Calculated properties

According to r²SCAN+rVV10//rev-vdW-DF2, the reaction Ir(MeCp)(cod)* → Ir(MeCp)* + cod* on Ir(111) precovered with 1.2 (MeCp) per nm² (1.61 nm² cell, cod: 1,5-cyclooctadiene) (remark: the same calculation in rev-vdW-DF2 missed its lab check on clean surfaces' barriers; a lower path, on which other bonds change too, may exist; DFT didn't follow the whole path) has an activation barrier from the adsorbed reactant of 2.08 eV and an energy of the transition state relative to the gas-phase reactant of 0.66 eV. At the optB88-vdW//rev-vdW-DF2 level, dissociation of adsorbed Al(acac)(CH3)2 into adsorbed Al(acac)(CH3) and CH3 on Mo(111) (acac: acetylacetonate) (remark: the same calculation in rev-vdW-DF2 missed its lab check) shows an activation barrier from the adsorbed reactant of 0.63 eV. At the r²SCAN+rVV10//rev-vdW-DF2 level, CH2CHCH2(a) → CH2CHCH(a) + H(a) on the Rh(100) facet (remark: the same calculation in rev-vdW-DF2 missed its lab check) shows an activation barrier from the adsorbed reactant of 0.31 eV. According to optB88-vdW//rev-vdW-DF2, the reaction Mo((CH3)3CN)2(NH3)* → Mo((CH3)3CNH)((CH3)3CN)(NH2)* on Mo/N-terminated β-Mo2N(001) (remark: the same calculation in rev-vdW-DF2 missed its lab check; the program warned about an electronic state) has an activation barrier from the adsorbed reactant of 0.98 eV.